With r2SCAN, we obtain for decohesion at a (100) layer of niobium atoms substituting for titanium in TiN (Fm-3m, cubic) (2.79 Nb/nm² (1 per 4 in-plane primitive cells), charge-neutral cell, cleaved between planes 2.12 Å apart, Ti and N in the outermost layer of both faces) a rigid decohesion energy at an opening of 0.25 Å of 0.483 J/m2, a rigid decohesion energy at an opening of 0.38 Å of 0.896 J/m2, a rigid decohesion energy at an opening of 0.45 Å of 1.124 J/m2, a rigid decohesion energy at an opening of 0.65 Å of 1.728 J/m2, a rigid decohesion energy at an opening of 0.9 Å of 2.307 J/m2 and a rigid decohesion energy at an opening of 1.4 Å of 2.945 J/m2.
Calculations on the ligand transfer F* + SiH2Cl2 → Cl* + SiH2FCl, which hands Cl to a top Zn atom (originally bonded to 4 F and 1 O) on fluorinated (10-10)-oriented wurtzite ZnO, fluorine areal density 11.9×10¹⁴ cm⁻² (simulation cell with a 1.34 nm² cross-section parallel to the surface) with HSE06-D3(BJ)//r2SCAN+rVV10 (remark: r2SCAN+rVV10 missed its lab check on barriers; the surface is metastable, as it has a lower form) yield an E(TS) − E(adsorbed state) of 0.49 eV, a TS energy relative to separated reactants of -0.05 eV, a reverse barrier height referenced to the adsorbed products of 1.51 eV and an overall energy barrier, desorption included (largest energy rise from any state to any later state) of 0.55 eV.
Calculations on an O vacancy with added NH near the interface of amorphous Al2O3 on ZnO(11-20) (0.5 Å into the amorphous Al2O3 from interface 1) with HSE06 (remark: one site in one model) yield a total spin magnetisation in charge state 0 of 0.00 μ_B.
Calculations on one Cd atom on free-standing nanoporous graphene with a F-terminated one-ring pore (6 C atoms removed, 6 rim atoms each bonded to one F) with HSE06+rVV10 on r2SCAN+rVV10 geometries (remark: the same calculation in r2SCAN+rVV10 missed its lab check; a lower state that displaces an atom of the sheet isn't counted; a site away from the opening is lower) yield a binding energy at the most stable site, relative to the free atom (positive = bound) of 0.11 eV and an energy relative to an adatom on the pristine sheet at its deepest site of 0.06 eV.
With r2SCAN+rVV10, we obtain for the band of the rock of CH3 bonded to three Mo (the lower in wavenumber of 2 such; one mode per cell) at the reacting site after the step Pt(MeCp)Me3 → Pt(MeCp)Me2* + Me* on clean Mo(110) surface (cell covering 1.1 square nanometres) (remark: such values missed their lab check in r2SCAN+rVV10; other bonds also changed, which the equation doesn't show; the product may have lower forms) a harmonic wavenumber of 457 cm⁻¹ and a harmonic band position after H → D exchange of 336 cm⁻¹.
Calculations on the CH3CH(CH2)CH3 detachment step on Al–Ru-terminated RuAl(110) (AlCp(CH3CH(CH2)CH3)2* → AlCp(CH3CH(CH2)CH3)* + CH3CH(CH2)CH3*) with harmonic transition-state theory on RPBE//rev-vdW-DF2 (remark: an adsorbate's ring lies on the surface, and has nearly left its metal; the barrier may be too low, as DFT didn't follow the whole path) yield a 200 °C forward rate constant, log10(k/s⁻¹) of 7.1, a 300 °C forward rate constant, log10(k/s⁻¹) of 8.2, a 400 °C forward rate constant, log10(k/s⁻¹) of 9.0 and a log10 of the reverse rate coefficient in s⁻¹ per surface site at 300 °C, for unit coverages of the reacting species of 4.3.
With HSE06 on r2SCAN geometries, we obtain for an O atom (bonded to 2 In and 1 Ga at 1.79 to 2.43 Å) in indium gallium oxide (amorphous, 2 In per 1 Ga) (quenched sample no. 3, free of defects) (remark: such values missed their lab check; a learned potential made the glass) a ¹⁷O QCC (C_Q) of 5.62 MHz.
With HSE06 on r2SCAN geometries, we obtain for an In atom (bonded to 6 O at 2.14 to 2.36 Å) in indium gallium oxide (amorphous, 1 In per 2 Ga) (quenched sample no. 4, free of defects) (remark: such values missed their lab check, which had only other elements; a learned potential made the glass; the sign means little, as η is near 1) a C_Q (e²qQ/h) of ¹¹⁵In of 102 MHz.
Calculations on N/H anion-site codoped P21/c monoclinic HfO2 at 1.56% and 1.56% of anion sites respectively (Hf32O62NH supercell, zero stress) with LDA (remark: not checked against measurements) yield a ΔE vs. Pca2_1 of -56.9 meV per formula unit.
Calculations on a C atom (bonded to O and Co, and to 3 Ru of the surface; one of 3 alike) of intact adsorbed Co(CO)3(NO) on Ru(0001) surface with a 1/4 ML p(2×2) oxygen adlayer in hcp hollow sites (at a coverage of 0.99/nm²) with r2SCAN on r2SCAN+rVV10 geometries yield an atoms-in-molecules (AIM) charge on C in the ground state of 0.51 e, a Bader charge of C with the core hole (hole charge included) of -0.20 e and a number of electrons gained by the adsorbate on core-hole formation from Bader analysis, which overestimates the charge transfer of 1.09.
With HSE06, we obtain for W on Si's site in 3C-SiC (F-43m) (net spin 0 μB at charge +2 and 1 μB at charge +1) a (+/2+) charge transition level above the VBM of 1.10 eV and a (+/2+) charge transition level below the CBM of 1.12 eV.
With HSE06 on r2SCAN geometries, we obtain for a Ga atom (bonded to 4 O; to 5 O without the defect; 2.38 Å from the defect) at an O vacancy (charge 0; the missing O was bonded to 2 Ga and 1 Zn; nearest metals Ga at 1.7 Å, Zn at 1.7 Å, Ga at 2.4 Å, Ga at 3.2 Å and Ga at 3.5 Å) in amorphous Ga-Zn oxide (Ga:Zn = 2:1) (remark: such values missed their lab check; a learned potential made the glass) a C_Q(⁷¹Ga) of -16.1 MHz.
With r2SCAN ΔSCF on r2SCAN+rVV10 geometries, we obtain for a C atom (in C2H2; bonded to H and C, and to Si of the surface) of reacted C2H2 (inserted into a surface Ge-Si bond) on H:Si0.5Ge0.5(100)-(2×1) with both atoms of every dimer singly H-terminated (at a coverage of 0.82/nm²) (remark: not checked against measurements; one random arrangement of the alloy; other products may be lower) a ΔE_B^IS(C 1s) with respect to C bound to H and C in gaseous C2H2 of 0.34 eV.
With HSE06, we obtain for Pb on Ga's site in luzonite Ga3AlAs4 (P-43m) (an ordered alloy) (remark: this method missed its lab check on levels) a photoluminescence linewidth at 300 K for recombination of a valence-band hole with the defect in charge state 0 of 0.24 eV.
Calculations on technetium replacing hafnium in monoclinic HfO2 (P2_1/c) (charge +2, spin 1/2, about C1 symmetry, nucleus: Tc with 7 O at 1.82 to 2.27 Å, part of the defect and with the most spin) with r2SCAN on HSE06 geometries (remark: not checked against measurements) yield a quadrupole coupling constant C_Q of ⁹⁹Tc of 59.2 MHz.
With PBEsol ΔSCF on r2SCAN+rVV10 geometries, we obtain for a surface Ta atom (bonded to 10 Ta, and to O and C of the adsorbate; 0.1 Å above the adsorbate-free surface's top heavy atom) beside intact adsorbed acetylacetone (enol) on clean Ta(110) surface (at a coverage of 0.81/nm²) (remark: its lab check passed, but had no case like this) a Ta 4f7/2 core-level binding energy relative to E_F (calibrated against one experimental peak) of 22.19 eV and a Ta 4f7/2 binding energy shift relative to the substrate peak of 0.63 eV.
With DD-PBE0 on HSE06 geometries, we obtain for a Hf–O defect pair (Hf_Al–O_N) in 2H-AlN (charge -1, spin 1/2, about Cs symmetry, nucleus: N with 4 Al at 1.88 to 1.92 Å, 3.53 Å from the atom with the most spin, mean of 2 alike) an isotropic part of the nitrogen-14 hyperfine tensor of 14.4 MHz, a dipolar hyperfine coupling T of ¹⁴N (A∥ = A_iso + 2T) of 1.05 MHz, a ¹⁴N quadrupole coupling constant e²qQ/h of 0.21 MHz and a Voronoi spin population of the atom of 0.036 electrons.
Calculations on the homogeneous gas-phase protolytic reaction between W(NH2)3Br2 and NH3 producing W(NH2)4Br and HBr with ωB97X-D3(BJ) yield an entropy of reaction at 298 K and 1 bar of 12.4 J/(mol K) and a ZPE correction to ΔH_rxn of -12.6 kJ/mol.
With r2SCAN, we obtain for an O atom (bonded to 3 In and 1 Zn at 1.94 to 2.30 Å) in indium zinc oxide (amorphous, 2 In per 1 Zn) (quenched sample no. 3, free of defects) (remark: such values missed their lab check; a learned potential made the glass; the sign means little, as η is near 1) a ¹⁷O QCC (C_Q) of 2.29 MHz and a quadrupole asymmetry parameter η of 0.99.
With r2SCAN, we obtain for iron impurity at the CSL Σ5 (310)[001] symmetric tilt boundary in fcc copper (area per solute atom of 0.81 nm²) (remark: only its sign was checked against measurements) an effect of solute on work of separation, per solute atom, Rice-Wang (positive = cohesion-enhancing, negative = embrittling), without solute rearrangement to other surface sites of 0.44 eV and a change in work of separation per area, solute retained at the site exposed by cleavage of 0.09 J/m2.
With rev-vdW-DF2, we obtain for the band of the antisymmetric Si-N stretch of N bonded to Hf and two Si (one mode per cell) at the reacting site after the step N-H* + N-Hf(NH2)3* → (N)2Hf(NH2)2* + NH3 (earlier: HfCl4 binds at N-H and loses Cl as HCl, then NH3 replaces the grafted group's Cl with NH2, releasing HCl (three times)) on β-Si3N4(0001) with 6.0 NH2/nm² and 6.0 NH/nm² (cell covering 1.5 square nanometres) (remark: such values missed their lab check in r2SCAN+rVV10; the product may have lower forms) a harmonic wavenumber of 1095 cm⁻¹.
With r2SCAN ΔSCF on r2SCAN+rVV10 geometries, we obtain for a C atom (in C4H12N2Zr; bonded to 3 H and N; one of 4 alike) of the adsorbed product of the step O-H* + O-Zr(NMe2)3* → (O)2Zr(NMe2)2* + HNMe2 (earlier: Zr(NMe2)4 binds at O-H and loses NMe2 as HNMe2) on amorphous SiO2 with 4.1 OH per nm² (coverage 0.69 per nm²) (remark: not checked against measurements; one small patch, and a learned potential made the glass; the surface is metastable, as it has a lower form; the product may have lower forms) a shift in C 1s binding energy from C bonded to 3 H and N in gas-phase Zr(NMe2)4 (mean over 8 atoms) of 0.28 eV, an initial-state part of the C 1s shift (relative to C bonded to 3 H and N in gaseous Zr(NMe2)4, a mean over 8 such atoms) of 0.69 eV and a core-hole screening (final-state) term of the C 1s binding energy shift w.r.t. C with 3 H and one N neighbors in gas-phase TDMAZ, a mean over 8 such atoms of -0.41 eV.
Calculations on an O atom (bonded to 1 Ga and 3 Zn; 3.21 Å from the defect) at interstitial H (charge +1; as a hydroxyl; nearest metals Ga at 2.4 Å, Zn at 2.4 Å, Ga at 2.9 Å, Zn at 3.0 Å and In at 3.3 Å) in amorphous oxide with a metal composition of In:Ga:Zn = 2:1:2 with LAK on r2SCAN geometries (remark: such values missed their lab check; a learned potential made the glass) yield a ¹⁷O QCC (C_Q) of 3.79 MHz.
With PBEsol, we obtain for the band of the O-H stretch of hydrogen-bonded OH bonded to Si (one mode per cell) at the reacting site after the step O-SiH3* + H2O → O-SiH2(OH)* + H2 (earlier: SiH3(NiPr2) binds at O-H and loses NiPr2 as HNiPr2) on a-InGaZnO4 terminated by OH at an areal density of 6.9 nm⁻² (cell covering 1.2 square nanometres) (remark: one small patch, and a learned potential made the glass; the product may have lower forms) an average length of the stretching bonds of 1.027 angstrom.